Y₃Sc₄N₇ [R3m], Hf incorporated on the Y sublattice (site 1 of 3), 16.7% Hf by r2SCAN -> computed electronic gap between occupied and empty levels 0.000 eV
SnPt₂S₆, Br incorporated on the S sublattice (next to 1 Pt and 2 Sn) in a sheet, 1 in 18 by HSE03 -> computed electronic gap between occupied and empty levels 1.268 eV, total magnetization of the cell 1 μB, maximum local spin moment 0.404 μB
ordered Ge₀.₇₅Si₀.₂₅ [P4̄m2], Ga incorporated on the Ge sublattice (next to 4 Ge), 1 in 24 by PBEsol -> computed electronic gap between occupied and empty levels 0.000 eV
ordered Zn₀.₅Hg₀.₅S₀.₅Te₀.₅ [R3m], Bi incorporated on the Te sublattice, 1 in 7 by PBE -> computed electronic gap between occupied and empty levels 0.000 eV
InGa₂P₂As [Cm], neutral vacancy on the As sublattice, 36-atom cell by HSE06 -> computed electronic gap between occupied and empty levels 0.000 eV
In₃As₂Sb [P1] by PBEsol -> computed electronic gap between occupied and empty levels 0.000 eV
beta-magnesium silicide, Sb incorporated on the Mg sublattice, 1 in 32 by PBEsol -> computed electronic gap between occupied and empty levels 0.000 eV
CdZn₂O₃ [P6₃mc] by PBE+rVV10L -> computed electronic gap between occupied and empty levels 0.092 eV
ordered Zn₀.₇₅Hg₀.₂₅S₀.₅Te₀.₅ [P3m1] by PBE -> computed electronic gap between occupied and empty levels 0.000 eV
ordered Mg₀.₂Cd₀.₄Zn₀.₄Te [Cm], neutral vacancy on the Zn sublattice (site 1 of 2), 30-atom cell by r²SCAN+rVV10 -> computed electronic gap between occupied and empty levels 0.000 eV
In3NP2 [Pm] by r2SCAN -> computed electronic gap between occupied and empty levels 0.000 eV
γ-silicon nitride, B incorporated on the Si sublattice (6-fold site), 1 in 12 by PBE -> computed electronic gap between occupied and empty levels 0.027 eV
strontium nitride chloride [R3̄m], C incorporated on the N sublattice, under +1% of biaxial strain in the (0001) plane, 1 in 7 by HSE06@PBE -> computed electronic gap between occupied and empty levels 1.368 eV, total magnetization of the cell 1 μB, maximum local spin moment 0.197 μB
β-molybdenum disilicide [P6₂22] by PW91 -> computed electronic gap between occupied and empty levels 0.016 eV
PdSeS [P2₁/c], Sb incorporated on the S sublattice, 1 in 8 by r²SCAN+rVV10 -> computed electronic gap between occupied and empty levels 0.000 eV
manganese sulfide [R3̄m], Fe incorporated on the Mn sublattice, 1 in 14 by PBEsol (remark: doubtful: the moment doesn't fit the electron count, so bands are partly filled on this k-mesh) -> computed electronic gap between occupied and empty levels 0.000 eV